## LiGaAs₂O₇ (C2), neutral oxygen vacancy (V(O)) (site 1 of 4), 33-site supercell, all Δμ = 0 relative to the elemental phases
HSE results
remark: doubtful: it includes the strain energy of another functional's geometry
defect formation enthalpy ΔH_f: 2.78 eV

## FeIr₂Rh (Pmm2), neutral rhodium vacancy (V(Rh)), 32-site supercell, all Δμ = 0 relative to the elemental phases
PET-OMat-S (machine-learned potential) results
remark: not the ground state
defect formation enthalpy ΔH_f: 2.13 eV